Calculated properties

compound	space group	case	theory	remark	enthalpy of formation [eV/atom]
Sc2LuAlO6	P-6m2	-	vdW-DF2	doubtful: it includes the strain energy of another functional's geometry	-3.61
Au3Fe	C2/m	-	PBEsol	-	0.13
GaAlN2	P3m1	P3m1 configuration, 33% heteroatomic pairs	PBE	-	-0.93
Ba2ZrTiO6	Fm-3m	-	PBE	-	-3.19
TiSi3C4	Pmm2	-	rev-vdW-DF2	-	0.45
cubic perovskite RbGeBr3	-	-	PBEsol	-	-1.23
Hf3VC2N2	R3m	-	r2SCAN	-	-1.40
HfZr2VN4	Pmm2	-	MS2	doubtful: it includes the strain energy of another functional's geometry	-1.62
MoAl12	Im-3	-	MACE-MPA-0 (machine-learned potential)	-	-0.13
Pb2SiGeO8	Pm	-	r2SCAN	doubtful: it includes the strain energy of another functional's geometry	-1.54
TaZr2Si3C6	P3m1	-	PBE	doubtful: it includes the strain energy of another functional's geometry	-0.06
SrSc2ZrO6	P4/mmm	-	SevenNet-0+D3(BJ) (machine-learned potential)	-	-2.99
stannite-type Cu2CdSiTe4	-	-	MACE-MPA-0 (machine-learned potential)	-	-0.21
Hf2SiGe	Pmmm	-	LDA	-	-0.55
cubic perovskite PbZrO3	-	Pmmm initial structure	r2SCAN	-	-2.73
GaAlNP	P3m1	-	SCAN	doubtful: it includes the strain energy of another functional's geometry	-0.56
Ir8Ge3Si	Pmm2	-	MACE-MPA-0 (machine-learned potential)	-	-0.07
Zr2AlC MAX phase	-	-	MACE-MPA-0 (machine-learned potential)	-	-0.69
RuWO5	Amm2	-	PBEsol	-	-1.62
RuCo3Ge2Si2	Cm	-	PBE	-	-0.25
In6SbBi5	Pmm2	-	WC	doubtful: it includes the strain energy of another functional's geometry	-0.01
WMo3S6Te2	Imm2	-	r2SCAN+D3(BJ)	-	-0.82
Hf4Se3S5	P3m1	-	rev-vdW-DF2	doubtful: it includes the strain energy of another functional's geometry	-1.66
GdCrGe3	P6_3/mmc	-	PET-OMat-S (machine-learned potential)	-	-0.36